First-principles data

crystal & case & functional & remark & log10 of the reactive sticking probability at 300 °C \\
\hline
the reaction Ru(hfac)2(CO)2* → Ru(hfac)2(CO)* + CO* on Ru(0001) precovered with 12.6 Si per nm² & 1.59 nm² cell, hfac: hexafluoroacetylacetonate & harmonic transition-state theory on optB88-vdW//rev-vdW-DF2 & the same calculation in rev-vdW-DF2 missed its lab check on clean surfaces' barriers; the layer has a lower arrangement that the search missed; the surface itself rearranges; the search may have missed a lower arrangement of the layer; may be too fast, as any rise to the separated fragments isn't counted & -3.2 \\